| Formula | Symmetry | Method | Debye temperature Θ_D from the average sound velocity [K] |
|---|---|---|---|
| LaYO₃ | Imma | PBEsol | 418.0 |